Within DFT-PBEsol, a B interstitial defect in ZB gallium monoarsenide (in the q = -1 charge state) (remark: from a small supercell, whose images affect the defect strongly) is found to have a nearest-neighbor B–Ga distance of 2.01 Å, a spring constant for stretching between boron and the closest gallium atom of 11.0 eV/Å², a B–As distance to the 2 nearest As neighbors of 2.05 Å, a B–As stretching force constant for the 2 nearest As neighbors of 8.5 eV/Å², a separation of boron from its 2nd nearest neighbouring gallium atom of 2.14 Å and a bond-stretching force constant between boron and its 2nd closest gallium atom of 6.2 eV/Å².